Computed values

Within GGA-PBEsol, In3As2P (space group I-4m2) is found to have a polycrystalline shear modulus in the Voigt-Reuss-Hill approximation of 27.94 GPa, an E_VRH of 72.36 GPa, a C11 of 102.2 GPa, a C12 of 28.12 GPa, a C13 of 46.65 GPa and a C33 of 82.53 GPa.

ordered Zn0.25Cd0.25Hg0.5Se0.25Te0.75 (space group Pmm2) was studied in PET-OMat-S (machine-learned potential), where its polycrystalline shear modulus in the Voigt-Reuss-Hill approximation equals 15.21 GPa, its E_VRH equals 40.11 GPa, its maximum zone-centre phonon frequency ω_max of the modelled cell equals 165.0 cm-1, its ΔE_mix vs. Pmm2 Cd2Hg2SeTe3 and Pmm2 Zn2Hg2SeTe3 equals 7.249 meV per atom, its isotropic Poisson ratio (VRH) equals 0.319 and its aggregate compressional wave velocity VP equals 2.961 km s⁻¹.

Mg6S2Te3Se (space group P1) was studied in SevenNet-l3i5+D3(BJ) (machine-learned potential), where its polycrystalline shear modulus in the Voigt-Reuss-Hill approximation equals 13.86 GPa, its E_VRH equals 37.49 GPa, its isotropic Poisson ratio (VRH) equals 0.352, its aggregate compressional wave velocity VP equals 4.252 km s⁻¹, its transverse acoustic velocity vT in polycrystalline form equals 2.030 km s⁻¹ and its Debye temperature from elastic constants equals 224.8 K.

Sc3Ir2Zn (space group P4/mmm) was studied in HSE, where its polycrystalline shear modulus in the Voigt-Reuss-Hill approximation equals 83.82 GPa, its E_VRH equals 207.1 GPa, its C11 equals 257.4 GPa, its C12 equals 63.96 GPa, its C13 equals 88.90 GPa and its C33 equals 183.3 GPa.